Calculated properties

methyl-functionalized amorphous SiO2 (model of SiOCH) with 2.8 Si-CH3/nm² and 1.4 OH/nm², reaction O-[C3H9Si]* + Hf(NMe2)4 → O-Hf(NMe2)3* + [C3H9Si]NMe2 (Hf(NMe2)4 = tetrakis(dimethylamido)hafnium) at a full inhibitor layer of (dimethylamino)trimethylsilane (bound by SiMe3(NMe2) + H* → SiC3H9* + C2H7N; 0.7 per nm²), cell footprint 1.45 nm²
functional: r2SCAN+rVV10
remark: not checked against measurements; one patch of a glass that a learned potential made; the slab may have a lower form
reaction energy (from the separated reactants to the adsorbed products): -0.84 eV
reaction energy (from the separated reactants to the separated products): -0.58 eV

low-density a-InGaZnO4 model with ρ = 4.75 g·cm⁻³, O atom (bonded to 1 In and 2 Zn; to 1 In and 3 Zn without the defect; 1.69 Å from the defect) at interstitial H (charge -1; as a hydroxyl; nearest metals Ga at 2.4 Å, In at 2.5 Å, Zn at 2.7 Å, In at 2.9 Å and In at 3.0 Å)
functional: LAK on r2SCAN geometries
remark: such values missed their lab check; a learned potential made the glass; metals trap two of the electrons, and in HSE06 such forms are almost never as stable as charge +1
quadrupole coupling C_Q of ¹⁷O: 2.97 MHz